First-principles data

1. Zn2Si2AsP3 [C2]: derived from HSE06, and from the study of doping limits (r2SCAN, against HSE06's band edges) doping-limit window width 1.87 eV
2. Li2TiN2 [P-3m1]: derived from HSE06, and from the study of doping limits (r2SCAN, against HSE06's band edges) doping-limit window width 0.78 eV
3. MgCdSi2P4 [I-4]: derived from HSE06, and from the study of doping limits (r2SCAN, against HSE06's band edges) doping-limit window width 2.07 eV
4. O4 Sn1 Zr1 [Cmmm]: derived from HSE06, and from the study of doping limits (r2SCAN, against HSE06's band edges) doping-limit window width 3.56 eV
5. S3 Sc1 Tb1 [Pnma]: derived from HSE06, and from the study of doping limits (r2SCAN, against HSE06's band edges) doping-limit window width 2.80 eV
6. ordered CuIn0.5Al0.5Se0.5S1.5 [P1]: derived from HSE06, and from the study of doping limits (r2SCAN, against HSE06's band edges) doping-limit window width 1.62 eV
7. Ba1 O3 Zn2 [Immm]: derived from HSE06, and from the study of doping limits (r2SCAN, against HSE06's band edges) doping-limit window width 2.19 eV
8. Ca2 La1 O6 Ta1 [P2_1]: derived from HSE06, and from the study of doping limits (r2SCAN, against HSE06's band edges) doping-limit window width 2.59 eV
9. ordered CuBSe1.5S0.5 [C2]: derived from HSE06, and from the study of doping limits (r2SCAN, against HSE06's band edges) doping-limit window width 1.51 eV
10. ordered Ga0.75Al0.25N [Pm]: derived from HSE06, and from the study of doping limits (r2SCAN, against HSE06's band edges) doping-limit window width 4.27 eV
11. ordered Ba0.5Ca0.5TiO3 [Amm2]: derived from HSE06, and from the study of doping limits (r2SCAN, against HSE06's band edges) doping-limit window width 3.55 eV
12. Al1 Cu1 Se1 Te1 [Cc]: derived from HSE06, and from the study of doping limits (r2SCAN, against HSE06's band edges) doping-limit window width 1.11 eV
13. Al1 Cu1 Mg2 Se4 [I-42m]: derived from HSE06, and from the study of doping limits (r2SCAN, against HSE06's band edges) doping-limit window width 1.05 eV
14. ordered LiCd0.5Zn0.5P [R3m]: derived from HSE06, and from the study of doping limits (r2SCAN, against HSE06's band edges) doping-limit window width 1.10 eV
15. ordered Mg0.5Cd0.5GeP2 [I-4]: derived from HSE06, and from the study of doping limits (r2SCAN, against HSE06's band edges) doping-limit window width 1.44 eV
16. α-BaZn2As2: derived from HSE06, and from the study of doping limits (r2SCAN, against HSE06's band edges) doping-limit window width 1.66 eV
17. zircon (ZrSiO4): derived from HSE06, and from the study of doping limits (r2SCAN, against HSE06's band edges) doping-limit window width 5.24 eV
18. Ag1 Cu1 Ga2 O4 [P-6m2]: derived from HSE06, and from the study of doping limits (r2SCAN, against HSE06's band edges) doping-limit window width 2.20 eV
19. Be1 Cd3 Se4 [I-42m]: derived from HSE06, and from the study of doping limits (r2SCAN, against HSE06's band edges) doping-limit window width 2.73 eV
20. In2Ga4O9 [C2/m]: derived from HSE06, and from the study of doping limits (r2SCAN, against HSE06's band edges) doping-limit window width 4.24 eV
21. Ba4 N4 V1 [P-1]: derived from HSE06, and from the study of doping limits (r2SCAN, against HSE06's band edges) doping-limit window width 0.99 eV
22. Ag2 Cd1 Ge1 Te4 [I-4]: derived from HSE06, and from the study of doping limits (r2SCAN+rVV10, against HSE06's band edges) doping-limit window width 0.37 eV
23. ordered Mg0.5Zn0.5S [P-4m2]: derived from HSE06, and from the study of doping limits (r2SCAN, against HSE06's band edges) doping-limit window width 3.61 eV
24. lautite (CuAsS): derived from HSE06, and from the study of doping limits (r2SCAN, against HSE06's band edges) doping-limit window width 2.06 eV
25. Ge2 N6 Sr5 [C2/c]: derived from HSE06, and from the study of doping limits (r2SCAN, against HSE06's band edges) doping-limit window width 1.95 eV
26. SrGa2As2 [P2/m]: derived from HSE06, and from the study of doping limits (r2SCAN, against HSE06's band edges) doping-limit window width 1.76 eV
27. ScInTe3 [Cmc21]: derived from HSE06, and from the study of doping limits (r2SCAN+rVV10, against HSE06's band edges) doping-limit window width 1.52 eV
28. Ge2 K1 N3 [Cmc2_1]: derived from HSE06, and from the study of doping limits (r2SCAN+rVV10, against HSE06's band edges) doping-limit window width 2.54 eV
29. B2 F2 O3 Sn1 [P31m]: derived from HSE06, and from the study of doping limits (r2SCAN+rVV10, against HSE06's band edges) doping-limit window width 2.35 eV
30. In1 Li1 O2 [R-3m]: derived from HSE06, and from the study of doping limits (r2SCAN, against HSE06's band edges) doping-limit window width 1.77 eV
31. Ga1 In1 S3 [P6_1]: derived from HSE06, and from the study of doping limits (r2SCAN, against HSE06's band edges) doping-limit window width 2.32 eV
32. S1 Se2 Zn3 [Cc]: derived from HSE06, and from the study of doping limits (r2SCAN, against HSE06's band edges) doping-limit window width 3.15 eV